Calculated properties

[r2SCAN+rVV10] amorphous Ti88Hf12 oxide (remark: a learned potential made the glass): density = 4.61 g/cm³